Computed values

Formula; Symmetry; Functional; Result
Er3Pt4; R-3; DFT-r2SCAN; "interband imaginary permittivity ε″ at 0.5 eV 72; interband imaginary permittivity ε″ at 0.75 eV 50; interband imaginary permittivity ε″ at 1 eV 45; interband imaginary permittivity ε″ at 1.25 eV 36; interband imaginary permittivity ε″ at 1.5 eV 29; interband imaginary permittivity ε″ at 2 eV 20"
Rh4AuIn3; P4/mmm; DFT-r2SCAN; volume per atom 16.2 Å3/atom
Ce2Ir2Pb; P4/mbm; DFT-r2SCAN; "main component Vzz of the EFG tensor at Pb 13.3 ×10²¹ V/m²; EFG asymmetry parameter η at the Pb site 0.00"
Tl3Mg2PaS6; C2/m; DFT-HSE06; calculated energy band gap 2.08 eV